When a C atom (in a molecule with no bond to the surface; bonded to 3 H and C; 0.7 Å below the adsorbate-free surface's top heavy atom; one of 2 alike) of intact adsorbed (3-aminopropyl)triethoxysilane on a-SiO2 functionalized with OH at 4.1 groups/nm² (adsorbate coverage of 0.69 per nm²) is calculated with r²SCAN on r²SCAN+rVV10 geometries (remark: one small patch, and a learned potential made the glass; the surface is metastable, as it has a lower form), the initial-state Bader charge of C (no core hole) is 0.03 e, the QTAIM charge of C in the presence of the core hole, including the hole's charge is -1.11 e, the Bader electrons gained by the adsorbate upon core-hole creation (overestimates the charge transfer) is 0.04 and the CLS_max − CLS_min for C 1s over like atoms (initial state) is 0.12 eV.